Calculated properties

PET-MAD-S 1.6 (machine-learned potential) predicts that Ta4AuC2Sb in P-6m2 has an average volume per atom of 15.2 Å3/atom.
DFT (PBEsol) predicts that ZnCuHf2O6 in R3 has an average volume per atom of 11.3 Å3/atom.
DFT-LDA gives CuAl2PSe2 in I-4m2 a hole effective mass (harmonic mean over directions) of 0.397 m₀.
vdW-DF2 gives TiRuO3 in R3c a calculated band gap Eg of 0.58 eV.
optB88-vdW gives TaNb3AsP3 in Cm (under 20 GPa) a calculated band gap Eg of 0.00 eV.
r2SCAN meta-GGA gives HfSn2NbS8 in C2/m a density of states within about 0.4 eV of the Fermi energy of 0.275 states/eV per atom.
optB88-vdW gives C9H6FeO8 in P-1 (under 1 GPa) a calculated band gap Eg of 2.32 eV.
MS1 predicts that C14H14N4O4 in P-1 (at 0.5 GPa) has a calculated band gap Eg of 2.20 eV.